DFT results

- Mg14CuGa (P-6m2): r2SCAN meta-GGA unscreened plasma energy of free electrons 5.15 eV, lowest plasmon 11.38 eV, plasmonic quality −ε1/ε2 at 633 nm 2.4, sunlight absorbed by an opaque piece 14 %, daylight through a 10 nm film 20 %, width of hyperbolic range 0.00 eV
- KLaPo2 (R-3m): HSE06 hybrid DFT theoretical band gap 1.9 eV
- Y3CoBi (P21/m): r2SCAN+rVV10 bulk modulus 64 GPa
- BiPtTe (P21/m): HSE06 hybrid DFT theoretical band gap 0.0 eV; vs measured: BiPtTe (pyrite type): band gap = 0 eV (a metal, no gap)
- KCmSiS4 (P21): r2SCAN+rVV10 field gradient Vzz (K) 0.88 ×10²¹ V/m², field gradient's asymmetry (K) 0.35, quadrupole coupling size (K) 1.29 MHz, highest NQR line (K) 0.657 MHz, field gradient Vzz (Si) -1.15 ×10²¹ V/m², field gradient's asymmetry (Si) 0.43
- Ti3SbN (C2/m): r2SCAN meta-GGA permittivity at 633 nm (ε1) 2.2, permittivity at 633 nm (ε2) 23
- AuZr2O2 (I4/mmm): r2SCAN meta-GGA energy of formation -2.4 eV/atom
- K2TlUCl6 (C2/m): r2SCAN+U shifted to the HSE06 gap refractive index at 589 nm (at 20° from a) 1.74, refractive index at 589 nm (along b) 1.75, refractive index at 589 nm (at 14° from c) 1.76
- Zr2PdPtCu2In2 (P-4m2): r2SCAN meta-GGA wavelength (dip in reflectance) 430 nm, reflectance (dip in reflectance) 40 %
- NbCo2Ru (P4/mmm): r2SCAN meta-GGA plasma frequency 5.33 eV, rms Fermi velocity 5.09 ×10⁵ m/s, resistivity times mean free path 9.29 ×10⁻¹⁶ Ω m², lowest plasma frequency 4.65 eV, highest plasma frequency 5.63 eV, resistivity times mean free path along best axis 8.22 ×10⁻¹⁶ Ω m²
- TlVW2O8 (P-3m1): r2SCAN+U mean Bader charge (Tl) 0.86 e, mean Bader charge (V) 2.10 e, mean Bader charge (W) 3.01 e, mean Bader charge (O) -1.12 e
- wadeite-type Rb2ZrSi3O9: r2SCAN shifted to the HSE06 gap refractive index at long wavelengths 1.64, electronic permittivity 2.68, refractive index at 589 nm 1.65, birefringence at long wavelengths 0.026, birefringence at 589 nm 0.028, Abbe number 61
- MgSbF5 (P21/c): r2SCAN shifted to the HSE06 gap refractive index at long wavelengths 1.59, electronic permittivity 2.53, refractive index at 589 nm 1.61, birefringence at long wavelengths 0.038, birefringence at 589 nm 0.041, Abbe number 42
- BaSrMgWO6 (F-43m): HSE06 hybrid DFT theoretical least direct gap 4.40 eV, theoretical band gap with spin-orbit coupling 4.32 eV, theoretical least direct gap with spin-orbit coupling 4.39 eV
- Ta2FeCoRh2Zn2 (P-4m2): r2SCAN with spin–orbit coupling magnetic anisotropy constant -1.28 MJ/m³, magnetic anisotropy energy -0.44 meV per magnetic atom
- Zr2CoPdCu2In2 (P-4m2): r2SCAN meta-GGA mean Bader charge (Zr) 1.50 e, mean Bader charge (Co) -0.71 e, mean Bader charge (Pd) -1.14 e, mean Bader charge (Cu) -0.58 e, mean Bader charge (In) 0.01 e